Q: What does LDA give for tetragonal Au2 Mg2 Y1 [No. 139]?
A: The volume is 20.2 Å³/atom.

Task: estimate the PBEsol result for monoclinic aluminum niobate (AlNbO₄) [No. 13] ((100) in-plane biaxial strain of -2%).
Answer: volume 9.8 Å³/atom

Task: estimate the r2SCAN result for tetragonal Au1 Ni1 Sn4 [No. 123].
Answer: volume 22.7 Å³/atom

Q: What does HSE12s give for orthorhombic Ca2 Cu2 In1 [No. 71]?
A: The volume is 23.4 Å³/atom.